First-principles data

1. rhombohedral Ba-Cu compound Ba2Cu3 in R-3m, no. 166: TM mean density of states in a window of roughly ±0.4 eV centred on EF 0.548 states/eV per atom
2. tetragonal Fe-Pt-Ni compound Fe3Pt4Ni in I4/mmm, no. 139: MACE-MPA-0 (machine-learned potential) elastic stiffness coefficient c44 108.9 GPa, Γ-point frequency of the computational cell's topmost phonon branch 244.4 cm^-1, VRH Poisson's ratio 0.316, longitudinal sound speed in the polycrystalline material 4.676 km/s, polycrystalline shear wave velocity 2.425 km/s, Debye temperature (elastic) 335.6 K